When a 2D sheet of PtTeSe₄ [C2/m, no. 12] (1-layer slab) is calculated with SevenNet-l3i5 (machine-learned potential) (remark: doubtful: it includes the strain energy of another functional's geometry), the formation energy is -0.18 eV per atom.